Simulation summary

Compound & Space group & System & Functional & Remark & Result \\
\hline
wurtzite ZnO with Be on 8.33% of the cation sites & - & (0001) film at 0% biaxial strain, one quasi-random Zn44Be4O48 cell, lowest unconstrained path found for polarization reversal in 48 formula units & HSE06 on r2SCAN+rVV10 geometries & not checked against measurements & ΔE$_{sw}$ (switching barrier) 53.2 meV per formula unit \\
Ge at the bcc Mo Σ11 (332)[1$\bar{1}$0] symmetric tilt boundary & - & substituted for the most compressed Mo atom, one solute atom per 0.93 nm² of grain boundary & r2SCAN & this method missed its lab check & segregation energy relative to a substitutional site in bulk Mo (negative = favorable segregation) 0.14 eV \\
α-cristobalite SiO2(101) with 4.9 single silanols per nm² & - & band of the Si-O stretch of O bonded to Hf and Si (one mode per cell) at the reacting site before the step O-Hf(C5H5)(NMe2)(OH)* + H2O → O-Hf(C5H5)(OH)2* + HNMe2 (earlier: HfCp(NMe2)3 binds at O-H and loses NMe2 as HNMe2, then H2O replaces the grafted group's NMe2 with OH, releasing HNMe2), 1.6 nm² cell & PBEsol & such values missed their lab check in r2SCAN+rVV10 & harmonic frequency ω 1011 cm-1 \\
polar orthorhombic (Pca21) HfO$_2$ with Lu on 6.25% of the cation sites and compensating vacancies on 1.56% of the O sites & - & (001) epitaxial film, -2% biaxial strain, alloy modeled by one Hf$_{30}$Lu$_2$O$_{63}$ SQS, polarization reversal of 32 formula units along the lowest path found without constraints & PBEsol & not checked against measurements; the path passes a structure below both polar states & ΔE$_{sw}$ (switching barrier) 27.6 meV per formula unit \\
bixbyite Sc$_2$O$_3$ & - & Re$_\text{Sc}$, lattice site of multiplicity 8 and Wyckoff letter a, bonded to 6 O, bond lengths averaging 2.12 Å & DD-RSH-CAM & - & emission FWHM at 300 K for electron capture in charge state +2 0.76 eV \\
Si–N bond cleavage by aqueous HF$_2$⁻ in the silicon nitride cluster model Si(NH$_2$)$_2$(OH)-NHSiH$_3$ & - & 2 extra explicit H2O, [etchant] = 1 M, associative alternative to the lowest pathway found & ωB97M-V/SMD//B3LYP-D4 & this method missed its lab check; ωB97M-V's Si-N barriers are far below those from measured etch rates & effective activation Gibbs energy at 25 °C (maximum rise above the lowest preceding minimum, reactants included) 87.5 kJ/mol \\
N on O's site with added F near the interface of amorphous SiO2 on amorphous InGaZnO4 & - & 1.3 Å into the amorphous InGaZnO4 from interface 1 & TASK & one site in one model; a metastable level in HSE06; the glass itself may hold the carrier; includes a wider rearrangement of the stack; its depth differs with its charge; the same calculation in HSE06 missed its lab check & (0/-1) charge transition level above the a-InGaZnO$_4$ VBM 0.42 eV \\
OsSi & Pm$\bar{3}$m & freestanding 0.56-nm-diameter nanowire oriented along the [110] direction, 8-atom Os$_4$Si$_4$ repeat unit & PBEsol on rescaled r2SCAN geometries & - & maximum atomic magnetic moment 0.44 μ_B; lowest signed atom-resolved magnetic moment (positive along the largest moment) 0.00 μ_B; sum of local magnetic moments per 8-atom cell 1.74 μ_B \\
C & Fd$\bar{3}$m & Al$_\text{C}$–S$_\text{C}$ pair, charge 0, spin 1/2, about Cs symmetry, nucleus: C with 3 C at 1.48 to 1.55 Å and 1 S at 1.71 Å, 1.71 Å from the atom with the most spin, mean of 2 alike & PBEsol on HSE06 geometries & - & isotropic ¹³C hyperfine coupling constant 131 MHz; ¹³C anisotropic hyperfine parameter b (A∥ = a + 2b) 16.8 MHz; N↑ − N↓ in the atom's Voronoi cell 0.157 electrons \\
interstitial H near the interface of amorphous HfO2 on amorphous Al2O3 & - & 1.0 Å into the amorphous Al2O3 from interface 1, bonded to 1 O at charge +1, bonded to 1 Al + 1 Hf at charge -1 & r2SCAN & one site in one model; a metastable level in HSE06; the H stays a proton, with its electrons on the stack's own atoms; the same calculation in HSE06 missed its lab check & (+1/0) charge transition level above the a-HfO$_2$ VBM 4.19 eV; (0/-1) charge transition level above the a-HfO$_2$ VBM 1.58 eV \\
hydroxylated α-Al2O3(0001), with 15.3 bridging OH per nm² & - & reaction O-H* + VO(OiPr)3 → O-VO(OiPr)2* + iPrOH (first ligand exchange), 1.37 nm² cell & r2SCAN+rVV10 & - & ZPE contribution to the surface reaction barrier E$_a$, referenced to the adsorbed reactant -0.09 eV; ZPE correction to the transition state energy, referenced to the separated reactants -0.10 eV; zero-point energy correction to the adsorption energy before reaction 0.00 eV; zero-point vibrational contribution to the energy of reaction, from isolated reactants to isolated products -0.01 eV \\
alpha-Ge & - & In$_\text{Ge}$–H$_\text{i}$ pair, at the experimental lattice parameters, charge state 0 & r2SCAN & such values missed their lab check; one k-point can split like atoms by about 0.3 eV & initial-state Ge 2p core-level binding energy shift relative to the pristine crystal for an atom 4.3 Å from the defect center -0.07 eV; mean initial-state Ge 2p binding energy shift of 2 atoms at 4.4 Å from the defect centre, relative to the pristine crystal 0.06 eV; average initial-state Ge 2p core-level shift (CLS, binding-energy scale) from pristine bulk for 2 atoms in the shell 4.5 Å from the defect center, lower in value of the shell's 2 environments -0.05 eV; initial-state Ge 2p core-level shift (CLS, binding-energy scale) from pristine bulk for one atom in the shell 4.5 Å from the defect center, higher in value of the shell's 2 site classes 0.06 eV; mean initial-state Ge 2p binding energy shift of 2 atoms at 4.6 Å from the defect centre, relative to the pristine crystal 0.07 eV \\
hydroxylated m-HfO$_2$($\bar{1}$11) with 2.3 terminal and 2.3 bridging OH groups per nm² & - & band of the Hf-O stretch of OH bonded to Hf (one mode per cell) at the reacting site before the step O-H* + TiCl4 → O-TiCl3* + HCl, A$_{cell}$ = 1.3 nm² & rev-vdW-DF2 & not checked against measurements; less sure, as it couples to atoms that were held & IR intensity per cell with the field normal to the surface 26 km/mol \\
gaseous CH2=CMeCOOMe & - & name: methyl methacrylate & binary-encounter-Bethe (BEB) theory on G0W0 levels//ωB97X-D3(BJ) & not checked against measurements & Maxwell-averaged electron ionisation rate coefficient ⟨σv⟩ at T$_e$ = 2 eV 2.4e-16 m³/s; Maxwell-averaged electron ionisation rate coefficient ⟨σv⟩ at T$_e$ = 3 eV 2.2e-15 m³/s; Maxwell-averaged electron ionisation rate coefficient ⟨σv⟩ at T$_e$ = 5 eV 1.7e-14 m³/s; Maxwell-averaged electron ionisation rate coefficient ⟨σv⟩ at T$_e$ = 10 eV 9.6e-14 m³/s \\
pristine (100) face of ZrN & - & ordered monolayer of the amine C12H27N (R-NH2 → RNH2*, R = dodecyl) & rev-vdW-DF2 & not checked against measurements; a small difference, which magnifies errors & incremental reaction energy per added molecule (3.18 → 3.82 nm⁻², negative if exothermic) -1.7 eV; incremental reaction energy per added molecule (3.82 → 4.77 nm⁻², negative if exothermic) -1.5 eV \\
amorphous In-Zn-O with In:Zn = 1:5 & - & Zn atom (bonded to 4 O at 1.89 to 2.06 Å), defect-free, melt-quenched sample 3 & r2SCAN with semicore states & such values missed their lab check; a learned potential made the glass & zinc-67 quadrupolar coupling C_Q -20.9 MHz \\